[LAK on r2SCAN geometries] amorphous InGaZnO4 of low density (5.24 g/cm³), Ga atom (with a share of the trapped electrons; neighbours O at 1.87, 1.91 and 1.98 Å; nearest metal In at 2.70 Å; 1.52 Å from the defect) at an O vacancy (charge 0; the missing O was bonded to 1 In, 1 Ga and 1 Zn; nearest metals Ga at 1.5 Å, In at 1.9 Å, Zn at 3.0 Å, Zn at 3.4 Å and Zn at 3.7 Å) (remark: such values missed their lab check; a learned potential made the glass): gallium-71 quadrupolar coupling C_Q = -27.7 MHz, EFG asymmetry parameter η = 0.54